Computed values

When AlMoO4 (C2/m, #12) (temperature: 300) is calculated with r2SCAN, the r2SCAN BTE lattice thermal conductivity along c at 300 K is 21.68 W m⁻¹ K⁻¹.

We ran r²SCAN+rVV10 on thorium oxide selenide (P4/nmm, #129) (temperature: 300) and found that its r2SCAN BTE lattice thermal conductivity along c at 300 K is 4.87 W m⁻¹ K⁻¹.

We ran r2SCAN on CsYZnTe3 (Cmcm, #63) (temperature: 300) and found that its r2SCAN BTE lattice thermal conductivity along c at 300 K is 0.94 W m⁻¹ K⁻¹.

We ran r2SCAN on IrPSe (P2_13, #198) (temperature: 300) and found that its r2SCAN BTE lattice thermal conductivity along c at 300 K is 39.44 W m⁻¹ K⁻¹ and its κL(isotopically pure)/κL(natural) − 1 (r2SCAN, 300 K) is 4.2 %.

When dysprosium sesquioxide (R-3c, #167) (temperature: 300) is calculated with r2SCAN, the r2SCAN BTE lattice thermal conductivity along c at 300 K is 11.68 W m⁻¹ K⁻¹.

When magnesium germanium nitride (I-42d, #122) (temperature: 300) is calculated with r²SCAN+rVV10, the r2SCAN BTE lattice thermal conductivity along c at 300 K is 72.44 W m⁻¹ K⁻¹.

We ran r2SCAN on Mg2AlNbO6 (R3, #146) (temperature: 300, grain: 20) and found that its r2SCAN BTE lattice thermal conductivity along c at 300 K is 7.47 W m⁻¹ K⁻¹.

When TlBiTeSe (R3m, #160) (temperature: 300) is calculated with r²SCAN+rVV10, the r2SCAN BTE lattice thermal conductivity along c at 300 K is 0.83 W m⁻¹ K⁻¹.

When Cu4SnP10 (R3m, #160) (temperature: 300) is calculated with r2SCAN, the r2SCAN BTE lattice thermal conductivity along c at 300 K is 2.59 W m⁻¹ K⁻¹.

We ran r²SCAN+rVV10 on KGa3SnP4 (P3m1, #156) (temperature: 300) and found that its r2SCAN BTE lattice thermal conductivity along c at 300 K is 3.27 W m⁻¹ K⁻¹.

We ran r2SCAN on ZrSnO4 (Cmmm, #65) (temperature: 300) and found that its r2SCAN BTE lattice thermal conductivity along c at 300 K is 39.35 W m⁻¹ K⁻¹.

We ran r²SCAN+rVV10 on Cs2NaInAs2 (Ibam, #72) (temperature: 300) and found that its r2SCAN BTE lattice thermal conductivity along c at 300 K is 1.91 W m⁻¹ K⁻¹.

When Ba2Mg3F10 (C2/m) (temperature: 300) is calculated with r2SCAN, the r2SCAN BTE lattice thermal conductivity along c at 300 K is 1.44 W m⁻¹ K⁻¹.

We ran r2SCAN on LiBe2BO4 (I-4, #82) (temperature: 300) and found that its r2SCAN BTE lattice thermal conductivity along c at 300 K is 87.69 W m⁻¹ K⁻¹.

We ran r2SCAN on BePtO3 (R-3c, #167) (temperature: 300) and found that its r2SCAN BTE lattice thermal conductivity along c at 300 K is 29.31 W m⁻¹ K⁻¹.

When ordered Mg0.25Zn0.75O (P6_3mc, #186) (temperature: 300) is calculated with r2SCAN, the r2SCAN BTE lattice thermal conductivity along c at 300 K is 32.41 W m⁻¹ K⁻¹.

When CuZn2AlTe4 (I-4, #82) (temperature: 300) is calculated with r2SCAN, the r2SCAN BTE lattice thermal conductivity along c at 300 K is 10.84 W m⁻¹ K⁻¹.

We ran r2SCAN on scheelite hafnium germanate (temperature: 300) and found that its r2SCAN BTE lattice thermal conductivity along c at 300 K is 9.61 W m⁻¹ K⁻¹.

When diboron trioxide (Cc, #9) (temperature: 300) is calculated with r2SCAN, the r2SCAN BTE lattice thermal conductivity along c at 300 K is 107.27 W m⁻¹ K⁻¹. Measurements on B2O3 (amorphous) find a thermal conductivity of 0.58 W/(m K) (300 K).

We ran r2SCAN on columbite-type tin(IV) oxide (temperature: 300) and found that its r2SCAN BTE lattice thermal conductivity along c at 300 K is 31.32 W m⁻¹ K⁻¹. In the lab, SnO2 (tetragonal, P42/mnm) shows a thermal conductivity of 51.4 W/(m K) (single crystal, along c, 298 K, laser flash).

We ran r2SCAN on ordered Ga0.2Al0.8As (R3m, #160) (temperature: 300) and found that its r2SCAN BTE lattice thermal conductivity along c at 300 K is 33.16 W m⁻¹ K⁻¹.

We ran r2SCAN on ordered Ge0.9Si0.1 (R3m, #160) (temperature: 300) and found that its r2SCAN BTE lattice thermal conductivity along c at 300 K is 34.62 W m⁻¹ K⁻¹.

When magnesium orthogermanate (Fd-3m, #227) (temperature: 300) is calculated with r2SCAN, the r2SCAN BTE lattice thermal conductivity along c at 300 K is 34.52 W m⁻¹ K⁻¹.

When Na2YO2F (P-3m1, #164) (temperature: 300) is calculated with r2SCAN, the r2SCAN BTE lattice thermal conductivity along c at 300 K is 2.68 W m⁻¹ K⁻¹.

When Be2Al2CSe3 (P-4m2, #115) (temperature: 300) is calculated with r2SCAN, the r2SCAN BTE lattice thermal conductivity along c at 300 K is 36.51 W m⁻¹ K⁻¹ and the κL(isotopically pure)/κL(natural) − 1 (r2SCAN, 300 K) is 24.4 %.

We ran r2SCAN on Li2MgCrRe2B6P12 (Cm, #8) (temperature: 300) and found that its r2SCAN BTE lattice thermal conductivity along c at 300 K is 2.76 W m⁻¹ K⁻¹.

We ran r2SCAN on Ca2TaNbO4F2 (Pm) (temperature: 300) and found that its r2SCAN BTE lattice thermal conductivity along c at 300 K is 2.38 W m⁻¹ K⁻¹.

We ran r²SCAN+rVV10 on indium monophosphide (temperature: 300) and found that its r2SCAN BTE lattice thermal conductivity along c at 300 K is 70.42 W m⁻¹ K⁻¹. In the lab, InP (F-43m) shows a thermal conductivity of 70 W/(m K) (zincblende, 298 K).

We ran r²SCAN+rVV10 on tin monoarsenide (C2/m, #12) (temperature: 300) and found that its r2SCAN BTE lattice thermal conductivity along c at 300 K is 4.85 W m⁻¹ K⁻¹.

We ran r2SCAN on ordered Ga0.5Al0.5P (P3m1, #156) (temperature: 300, grain: 20) and found that its r2SCAN BTE lattice thermal conductivity along c at 300 K is 44.61 W m⁻¹ K⁻¹.

We ran r²SCAN+rVV10 on ordered Hg0.25Zn0.75Se (P-43m, #215) (temperature: 300, grain: 50) and found that its r2SCAN BTE lattice thermal conductivity along c at 300 K is 2.88 W m⁻¹ K⁻¹ and its lattice thermal conductivity relative to bulk for a grain size of 50 nm at 300 K (dispersion-corrected r2SCAN) is 66 %.

We ran r2SCAN on BaLa4Si3O13 (P6_3, #173) (temperature: 300) and found that its r2SCAN BTE lattice thermal conductivity along c at 300 K is 1.29 W m⁻¹ K⁻¹.